Computed values

r2SCAN (VASP) predicts that Ga_Ru at the (111) intrinsic stacking fault in cubic Ru in Fm-3m, #225 (remark: this method missed its lab check; the reference site may not be converged) has a change in fault energy per 1% of sites, estimated for a dilute random solid solution of 20.2 mJ/m².

r²SCAN gives Li substituting for Cu at the (111) coherent twin boundary in cubic Cu in Fm-3m, #225 (remark: this method missed its lab check) a change in fault energy per 1% of sites, estimated for a dilute random solid solution of -0.2 mJ/m².